Computed values

crystal & case & theory & remark & impurity segregation energy with respect to the substitutional position in bulk Mo (negative = attractive) [eV] \\
\hline
yttrium at the Σ13 (431)[1̄11] symmetric tilt boundary of body-centered cubic Mo & Mo substitutional site, 3.5 Å off the boundary plane, 1 solute/1.01 nm² & r²SCAN & this method missed its lab check & -0.04 \\